Computed values

Calculations on monoclinic WO2 with r2SCAN+U yield a ΔEf of -1.98 eV per atom. When it is measured, the formation enthalpy is -590.1 kJ/mol.
With r2SCAN, we obtain for YPaO4 (space group I41/amd) an atomic volume of 12.9 Å³ per atom.
With r2SCAN with independent particles and HSE06's gap, we obtain for K2CaH4 (space group I4/mmm) (gap: HSE06, wavelength: 589, thickness: 500) a spread of the absorption onset energy E_onset between polarisations of 0.01 eV, an absorption coefficient at 589 nm of 0.00 per μm, a theoretical maximum solar cell efficiency for a film 500 nm thick of 0.0 %, an ε∞ (IPA) of 2.62 and an Abbe's number of 20.3.
With r2SCAN, we obtain for CaMgNi4 (space group F-43m) a net magnetization of 0.23 μB/atom.
Calculations on Ta4Ni3 (space group P6/mmm) with r2SCAN yield a shear modulus of 128 GPa and a Young's modulus of 324 GPa.
Calculations on Li3SbO4 (space group P2/c) with r2SCAN yield a shear modulus of 64 GPa and a Young's modulus of 158 GPa.
With PBEsol, we obtain for the (211) facet of W7Mo24Pt (space group Fm-3m) a surface energy of 3.32 J m-2.
Calculations on the (10-14) facet of Dy5Se4 (space group R-3m) with r2SCAN+rVV10 yield a surface energy of 0.99 J m-2.
Calculations on KCaP (space group P4/nmm) with r2SCAN yield an atomic volume of 31.3 Å³ per atom.
Calculations on Fe3Ir5 (space group Cmmm) (temperature: 1600) with PET-OMat, by classical dynamics at 300 K yield a linear thermal expansion coefficient at 300 K from molecular dynamics with a universal interatomic potential of 15.2 ppm/°C.
With RPBE, we obtain for the (10-10) facet of Zr5AlSn3 (space group P63/mcm) a CO adsorption energy using the revised PBE functional of Hammer, Hansen and Nørskov of -1.996 eV.
With r2SCAN, we obtain for PtHf23N12 (space group Pmm2) (NM calculation) an atomic volume of 15.3 Å³ per atom.